Calculated properties

The reaction Ti(NMe2)4 → Ti(NMe2)3* + NMe2* (dissociative adsorption) on bare AlN film surface, (10-10) orientation (0.93 nm² cell) was studied in r2SCAN+rVV10 (remark: crowded by its periodic images), where its R(Ti-N) in the transition-state geometry, new bond equals 3.37 Å, its R(N-Al) in the transition-state geometry, new bond equals 2.58 Å, its transition-state interatomic distance of the Ti–N bond broken in the reaction equals 1.99 Å and its lower bound on the magnitude of the imaginary frequency at the transition state equals 136 1/cm.